Simulation summary

Calculations on Al1 Ga1 In2 N4 (Pm) (+2% (010) biaxial strain) with DFT-LDA yield a theoretical energy band gap of 0.53 eV.